According to HSE, Ir substituting for Pb (site 1 of 2) in Pb3O4 in Pbam (1 in 12) (remark: doubtful: it includes the strain energy of another functional's geometry) has a ΔE_sub of 0.44 eV.

At the BEEF-vdW level, gallium replacing aluminum in AgAlSSe in I2_12_12_1, No. 24 (1 out of 8) (remark: doubtful: it includes the strain energy of another functional's geometry) shows a ΔE_sub of 0.91 eV.

At the LDA level, Co substituting for Pt in Y2PtSi3 in P6/mmm (1 in 4) shows a ΔE_sub of 1.14 eV.

According to PET-MAD-S 1.6 (machine-learned potential), ruthenium replacing aluminum in β1-Cu3Al (1 out of 8) has a ΔE_sub of 2.18 eV.

At the HSE level, Ga substituting for Sn in SnGe3Se3Te in R3m (1 in 4) (remark: doubtful: it includes the strain energy of another functional's geometry) shows a ΔE_sub of 0.12 eV.

At the r²SCAN level, tellurium replacing iodine in gamma-silver sulfide iodide (1 out of 9) shows a ΔE_sub of 1.16 eV.

According to r²SCAN, copper replacing iron in potassium iron arsenide KFeAs in P4/nmm, No. 129 (1 out of 8) (remark: doubtful: it includes the strain energy of another functional's geometry) has a ΔE_sub of -0.56 eV.

At the PET-OMat-S (machine-learned potential) level, lead replacing molybdenum in 2H-molybdenum ditelluride in P6_3/mmc, No. 194 (1 out of 8) (remark: doubtful: it includes the strain energy of another functional's geometry) shows a ΔE_sub of 3.13 eV.

According to MACE-MPA-0 (machine-learned potential), Si substituting for Al (next to 3 P and 1 Sb) in In3AlP2Sb2 in P1 (1 in 4) has a ΔE_sub of 1.34 eV.

At the r²SCAN level, cobalt replacing nickel in strontium copper nickel phosphide SrCuNiP2 in I-4m2, No. 119 (1 out of 5) shows a ΔE_sub of 0.58 eV.

At the r²SCAN level, tin replacing phosphorus in Cs3BP2 in C2/c, No. 15 (1 out of 8) shows a ΔE_sub of 2.31 eV.

At the GGA-PBEsol level, niobium replacing zirconium in zirconium nickel phosphide ZrNi4P2 in P4_2/mnm, No. 136 (1 out of 4) shows a ΔE_sub of 1.32 eV.

At the GGA-PBEsol level, Si substituting for Ga in CaRh2GaGe in I4mm (1 in 5) shows a ΔE_sub of -0.86 eV.

According to GGA-PBEsol, Zn substituting for Ga in In2GaP3 in Pmn21 (1 in 4) has a ΔE_sub of 0.86 eV.

At the GAM level, tellurium replacing selenium in Cu2HgGeS3Se in Cm, No. 8 (1 out of 4) (remark: doubtful: it includes the strain energy of another functional's geometry) shows a ΔE_sub of 0.47 eV.

According to r²SCAN+SOC, Re substituting for Ti in TiS in P-6m2 (1 in 18) has a ΔE_sub of 4.05 eV.